DFT results

compound & case & method & remark & result \\
\hline
pair of neutral Mn and Zr atoms in vacuum & zero of energy at infinitely separated atoms, lowest electronic state obtained & scalar-relativistic PBE0 & not checked against measurements & V(r = 1.2 Å) 32.15 eV; V(r = 1.3 Å) 17.65 eV; V(r = 1.4 Å) 9.131 eV; V(r = 1.5 Å) 4.433 eV; V(r = 1.6 Å) 2.117 eV; V(r = 1.8 Å) -0.168 eV \\
an isolated pair of neutral Be and Ge atoms & lowest electronic state found, relative to the separate atoms & scalar-relativistic Hartree-Fock & not checked against measurements & V(r = 0.1 Å) 8996.8 eV; V(r = 0.125 Å) 6251.7 eV; V(r = 0.15 Å) 4531.0 eV; V(r = 0.2 Å) 2574.5 eV; V(r = 0.25 Å) 1588.4 eV; V(r = 0.3 Å) 1052.0 eV \\
an isolated pair of neutral Au and Tl atoms & lowest electronic state found, relative to the separate atoms & scalar-relativistic r²SCAN & not checked against measurements; lacks spin-orbit coupling, which matters here & V(r = 1.2 Å) 163.5 eV; V(r = 1.3 Å) 107.0 eV; V(r = 1.4 Å) 70.27 eV; V(r = 1.5 Å) 45.31 eV; V(r = 1.6 Å) 28.57 eV; V(r = 1.8 Å) 9.832 eV \\
pair of neutral Al and Nb atoms in vacuum & zero of energy at infinitely separated atoms, lowest electronic state obtained & scalar-relativistic CCSD(T) & not checked against measurements & V(r = 0.8 Å) 232.5 eV; V(r = 0.9 Å) 156.1 eV; V(r = 1 Å) 104.3 eV; V(r = 1.1 Å) 68.23 eV; V(r = 1.2 Å) 44.22 eV; V(r = 1.3 Å) 28.74 eV \\
pair of neutral Na and Rb atoms in vacuum & zero of energy at infinitely separated atoms, lowest electronic state obtained & scalar-relativistic r²SCAN & not checked against measurements & V(r = 1.1 Å) 56.73 eV; V(r = 1.2 Å) 40.43 eV; V(r = 1.3 Å) 28.79 eV; V(r = 1.4 Å) 20.40 eV; V(r = 1.5 Å) 14.41 eV; V(r = 1.6 Å) 10.20 eV \\
an isolated pair of neutral Cd and Bi atoms & lowest electronic state found, relative to the separate atoms & scalar-relativistic CCSD(T) & not checked against measurements; lacks spin-orbit coupling, which matters here & V(r = 1.2 Å) 147.3 eV; V(r = 1.3 Å) 95.94 eV; V(r = 1.4 Å) 62.56 eV; V(r = 1.5 Å) 41.04 eV; V(r = 1.6 Å) 27.05 eV; V(r = 1.8 Å) 11.83 eV \\
pair of neutral Mo and Ta atoms in vacuum & zero of energy at infinitely separated atoms, lowest electronic state obtained & scalar-relativistic ωB97M-V & not checked against measurements & V(r = 0.8 Å) 604.1 eV; V(r = 0.9 Å) 356.2 eV; V(r = 1 Å) 211.2 eV \\
pair of neutral Ta and Os atoms in vacuum & zero of energy at infinitely separated atoms, lowest electronic state obtained & scalar-relativistic PBE0 & not checked against measurements & V(r = 0.45 Å) 7324.7 eV; V(r = 0.5 Å) 5146.4 eV; V(r = 0.6 Å) 2596.7 eV; V(r = 0.7 Å) 1400.7 eV; V(r = 0.8 Å) 789.9 eV; V(r = 0.9 Å) 456.4 eV \\
pair of neutral Li and Ru atoms in vacuum & zero of energy at infinitely separated atoms, lowest electronic state obtained & scalar-relativistic PBE0 & not checked against measurements & V(r = 0.35 Å) 803.0 eV; V(r = 0.4 Å) 565.8 eV; V(r = 0.45 Å) 406.0 eV; V(r = 0.5 Å) 297.1 eV; V(r = 0.6 Å) 168.1 eV; V(r = 0.7 Å) 100.3 eV \\
pair of neutral C and Re atoms in vacuum & zero of energy at infinitely separated atoms, lowest electronic state obtained & scalar-relativistic Hartree-Fock & not checked against measurements & V(r = 0.5 Å) 687.0 eV; V(r = 0.6 Å) 382.9 eV; V(r = 0.7 Å) 219.7 eV \\
pair of neutral H and Pb atoms in vacuum & zero of energy at infinitely separated atoms, lowest electronic state obtained & scalar-relativistic r²SCAN & not checked against measurements & V(r = 0.07 Å) 8794.4 eV; V(r = 0.1 Å) 5002.4 eV; V(r = 0.125 Å) 3410.5 eV; V(r = 0.15 Å) 2428.7 eV; V(r = 0.2 Å) 1353.3 eV; V(r = 0.25 Å) 837.6 eV \\
isolated neutral Y–Y atom pair & zero of energy at infinitely separated atoms, lowest electronic state obtained & scalar-relativistic CCSD(T) & not checked against measurements & V(r = 0.3 Å) 9504.3 eV; V(r = 0.5 Å) 2328.5 eV; V(r = 0.6 Å) 1268.2 eV; V(r = 0.7 Å) 759.0 eV; V(r = 0.8 Å) 482.9 eV; V(r = 0.9 Å) 314.9 eV \\
an isolated pair of neutral Kr and Hg atoms & lowest electronic state found, relative to the separate atoms & scalar-relativistic CCSD(T) & not checked against measurements & V(r = 1.8 Å) 11.93 eV; V(r = 2 Å) 6.269 eV; V(r = 2.2 Å) 3.394 eV; V(r = 2.4 Å) 1.859 eV; V(r = 2.6 Å) 1.012 eV; V(r = 2.8 Å) 0.538 eV \\
pair of neutral Mn and W atoms in vacuum & zero of energy at infinitely separated atoms, lowest electronic state obtained & scalar-relativistic MP2 & not checked against measurements & V(r = 0.9 Å) 206.7 eV \\
an isolated pair of neutral Xe and Ir atoms & lowest electronic state found, relative to the separate atoms & scalar-relativistic ωB97M-V & not checked against measurements & V(r = 0.9 Å) 529.6 eV; V(r = 1 Å) 336.8 eV; V(r = 1.1 Å) 215.7 eV \\
pair of neutral He and Ba atoms in vacuum & zero of energy at infinitely separated atoms, lowest electronic state obtained & scalar-relativistic LDA & not checked against measurements & V(r = 0.8 Å) 68.75 eV; V(r = 0.9 Å) 45.82 eV; V(r = 1 Å) 31.50 eV; V(r = 1.1 Å) 22.17 eV; V(r = 1.2 Å) 15.80 eV; V(r = 1.3 Å) 11.30 eV \\
pair of neutral Y and Lu atoms in vacuum & zero of energy at infinitely separated atoms, lowest electronic state obtained & scalar-relativistic LDA & not checked against measurements & V(r = 2.4 Å) -1.246 eV; V(r = 2.6 Å) -1.829 eV \\
pair of neutral Ge and Xe atoms in vacuum & zero of energy at infinitely separated atoms, lowest electronic state obtained & scalar-relativistic PBE0 & not checked against measurements & V(r = 2.2 Å) 2.037 eV; V(r = 2.4 Å) 0.777 eV; V(r = 2.6 Å) 0.197 eV; V(r = 2.8 Å) -0.045 eV; V(r = 3 Å) -0.124 eV \\
pair of neutral S and Ge atoms in vacuum & zero of energy at infinitely separated atoms, lowest electronic state obtained & scalar-relativistic r²SCAN & not checked against measurements & V(r = 1.1 Å) 49.88 eV; V(r = 1.2 Å) 30.73 eV; V(r = 1.3 Å) 17.51 eV; V(r = 1.4 Å) 8.523 eV; V(r = 1.5 Å) 2.573 eV; V(r = 1.6 Å) -1.242 eV \\
an isolated pair of neutral La and Pt atoms & lowest electronic state found, relative to the separate atoms & scalar-relativistic ωB97M-V & not checked against measurements; lacks spin-orbit coupling, which matters here & V(r = 2 Å) -3.520 eV; V(r = 2.2 Å) -5.061 eV \\
pair of neutral Cu and La atoms in vacuum & zero of energy at infinitely separated atoms, lowest electronic state obtained & scalar-relativistic ωB97M-V & not checked against measurements & V(r = 0.3 Å) 9718.2 eV; V(r = 0.35 Å) 6538.2 eV; V(r = 0.4 Å) 4562.4 eV; V(r = 0.45 Å) 3194.3 eV; V(r = 0.5 Å) 2284.4 eV; V(r = 0.6 Å) 1259.3 eV \\
pair of neutral Ga and I atoms in vacuum & zero of energy at infinitely separated atoms, lowest electronic state obtained & scalar-relativistic r²SCAN & not checked against measurements & V(r = 0.7 Å) 784.9 eV; V(r = 0.8 Å) 477.1 eV; V(r = 0.9 Å) 290.7 eV; V(r = 1 Å) 180.1 eV; V(r = 1.1 Å) 114.5 eV; V(r = 1.2 Å) 74.32 eV \\
pair of neutral Ne and Fe atoms in vacuum & zero of energy at infinitely separated atoms, lowest electronic state obtained & scalar-relativistic LDA & not checked against measurements & V(r = 0.45 Å) 714.9 eV; V(r = 0.5 Å) 510.3 eV; V(r = 0.6 Å) 279.0 eV; V(r = 0.7 Å) 166.2 eV; V(r = 0.8 Å) 104.3 eV; V(r = 0.9 Å) 65.99 eV \\
pair of neutral Co and As atoms in vacuum & zero of energy at infinitely separated atoms, lowest electronic state obtained & scalar-relativistic PBE0 & not checked against measurements & V(r = 1.2 Å) 36.33 eV; V(r = 1.3 Å) 21.94 eV; V(r = 1.4 Å) 12.91 eV; V(r = 1.5 Å) 7.281 eV; V(r = 1.6 Å) 3.573 eV; V(r = 1.8 Å) -0.184 eV \\